Compound; Space group; Functional; Incompressibility [GPa]
L12 LaPb3; Pm-3m; PET-OMAD-S (machine-learned potential); 45
In2SiGeO6; P31m; MACE-MPA-0 (machine-learned potential); 95
GeSiZr2; #31; PET-MAD-S 1.6 (machine-learned potential); 122
YPdP; P63/mmc; PBEsol; 126